{"compound": "ZrAs₂", "space_group": "Pnma", "method": "DFT (LDA)", "DOS within ~0.4 eV of EF [states/eV per atom]": 0.189}
{"compound": "Zr2Ti3MoN6", "space_group": "Cm", "method": "DFT-PBEsol", "DOS within ~0.4 eV of EF [states/eV per atom]": 0.415}
{"compound": "CuHf₂Sb₃", "space_group": "P4̄m2", "system": "Co_Cu center, on 1 of 4 sublattice sites", "method": "DFT-PBE", "DOS within ~0.4 eV of EF [states/eV per atom]": 0.579}
{"compound": "ordered Hf₀.₁₂₅Zr₀.₈₇₅N", "space_group": "C2/m", "system": "Nb_Zr center (site 2 of 4), on 1 of 14 sublattice sites", "method": "DFT-PBE", "DOS within ~0.4 eV of EF [states/eV per atom]": 0.345}
{"compound": "Hf₂V₂S₃Se₅", "system": "sheet", "method": "DFT-PBEsol", "DOS within ~0.4 eV of EF [states/eV per atom]": 0.421, "degree of spin polarisation around EF [%]": 31.39, "highest spin magnetic moment among all atomic sites [Bohr magnetons]": 0.953}
{"compound": "V₅S₄", "space_group": "I4/m", "method": "DFT-r2SCAN", "DOS within ~0.4 eV of EF [states/eV per atom]": 0.594}
{"compound": "HfTi₂N₃", "space_group": "P3̄m1", "method": "TPSS", "DOS within ~0.4 eV of EF [states/eV per atom]": 0.370}
{"compound": "SiC", "space_group": "P6₃/mmc", "method": "optB88-vdW", "remark": "doubtful", "DOS within ~0.4 eV of EF [states/eV per atom]": 0.097}